Simulation summary

compound, symmetry, case, method, strong-absorption edge at α = 10 × 10⁴ cm⁻¹ [eV], power reflection coefficient at 589 nm [%], index of refraction at 589 nm, optical extinction coefficient at a wavelength of 589 nm, index of refraction at 193 nm, optical extinction coefficient at a wavelength of 193 nm, observed
Rb₂VSeCl₅, #107, -, r²SCANh, 2.432, 19.66, 2.593, 0.027, 1.879, 0.791, -
BeMg₂SeTe₂, #44, "(010) biaxial strain, ε = +1.2%", HSE06, 4.268, 17.34, 2.427, 0.000, 2.347, 2.347, -
PbCu₃InS₄, #40, in the BaCu₃InS₄ lattice, r2SCAN, 1.749, 35.41, 3.584, 1.087, 1.882, 1.990, -
K₂MgCl₂I₂, #139, -, HSE06, 5.962, 7.735, 1.771, 0.000, 2.350, 0.247, -
carbon dioxide (CO₂), #166, 1.5 GPa, rVV10, 7.462, 6.357, 1.674, 0.000, 2.097, 0.000, "CO2 (solid, Pa-3) at ambient pressure: refractive index = 1.41 (at 589 nm)"
AgCNSe, Pnnm, on the lattice of AgCNS, PBEsol, 2.881, 20.20, 2.633, 0.020, 1.918, 1.060, -
SrCu₂SiSe₄, #23, -, MN12-SX, 3.162, 21.45, 2.725, 0.034, 2.564, 1.767, -
NiAs-type barium oxide, -, "-2.4% (112̄0) biaxial strain, out-of-plane dimension fixed", revM06, 6.374, 10.01, 1.926, 0.000, 2.349, 0.155, "unstrained BaO (rock-salt, Fm-3m): refractive index = 1.98 (at 589 nm)"